Within PET-OMat-S+D3(BJ) (machine-learned potential), AuSeCl in P-1 is found to have a formation energy from the elements of -0.27 eV atom⁻¹.